First-principles data

Q: What does LDA give for the 16-formula-unit anatase TiO2 cell containing 1 In_Ti and 1 Cl_O (stress-free Pm cell, most stable ordering found, in the frame of the ideal anatase cell with a ≤ b) (remark: the same calculation in PBEsol on the r2SCAN+rVV10 structure missed its lab check)?
A: The optical permittivity along a is 6.81, the optical permittivity along b is 6.50 and the optical permittivity along c is 6.14.

Task: estimate the PBEsol on r2SCAN+rVV10 geometries result for (Na, Nb) co-substituted perovskite CaTiO3 (1 Na on Ca sites and 1 Nb on Ti sites per 8 formula units) (SG P1, 1 SQS cell, unstressed, pc axes a ≤ b ≤ c) (remark: this method missed its lab check).
Answer: optical permittivity along a 6.15, optical permittivity along b 6.10 and optical permittivity along c 6.03

Q: What does PBEsol on r2SCAN+rVV10 geometries give for a rutile TiO2 supercell (16 formula units) with 1 Sc and 1 V substituting for Ti atoms (most stable ordering identified (Cm), optimized at zero stress, undistorted rutile axes labeled so that a ≤ b) (remark: this method missed its lab check)?
A: The optical permittivity along a is 7.19, the optical permittivity along b is 7.19 and the optical permittivity along c is 8.48.

Q: What does PBEsol on r2SCAN+rVV10 geometries give for (La, Sc) co-substituted perovskite CaTiO3 (1 La on Ca sites and 1 Sc on Ti sites per 8 formula units) (SG P1, 1 SQS cell, unstressed, pc axes a ≤ b ≤ c) (remark: this method missed its lab check)?
A: The optical permittivity along a is 5.97, the optical permittivity along b is 5.96 and the optical permittivity along c is 5.92.